r2SCAN+rVV10 predicts that monoclinic Br6 Pu1 Sn1 (C2/m) has a layer thickness between outermost atomic planes of 3.81 Å, a bulk layer spacing d of 5.75 Å and a min. interlayer contact length of 3.86 Å.